Calculated properties

We ran LDA on B2 CuSc [Pm3̄m] and found that its K0 is 108 GPa. We ran PBEsol on SnBi₂ZnO₆ [R3] and found that its K0 is 103 GPa. We ran LAK on SnCdO₃ [C2/m] (-2% (001) biaxial strain) and found that its electron effective mass is 0.22 mₑ. When NaCl-type SnSe (+1.5% strain applied along the [001] axis) is calculated with LDA (remark: without LO-TO splitting), the top zone-centre optical mode is 52 cm^-1. We ran PBE on GdCuSb2 [P4/nmm] (-1% biaxial strain in the (100) plane) and found that its total magnetic moment per atom is 1.7 μB per atom. We ran PBE+D3(BJ) on ordered MoSe₁.₂₅Te₀.₇₅ [P3m1] and found that its average volume per atom is 21 Å^3/atom. We ran PW91 on Ti₂ZrSnO₈ [Pmm2] (at 9 gigapascals) and found that its average volume per atom is 10 Å^3/atom. When a sheet of HfSe2 is calculated with r2SCAN, the IP is 5.9 eV.